Computed values

According to DFT (r2SCAN), trigonal BiCd2NaSe4 (P-3m1) has a net spin moment of 0.00 μ_B/atom.
At the r²SCAN+rVV10 level, cubic lutetium oxide fluoride (F-43m) shows a volume per atom of 12.2 A^3/atom.
According to r²SCAN+rVV10, monoclinic F3KLi2O3W (P2_1/m) has a mass density of 4.34 g/cm3, an E_compound − E_competing phases of 34 meV per atom and an atomisation energy per atom of 5.17 eV/atom.
According to DFT (r2SCAN), cubic Au3Cd (Pm-3m) has a mass density of 16.21 g/cm3, an atomisation energy per atom of 2.99 eV/atom and a N(E_F) of 0.29 per eV per atom.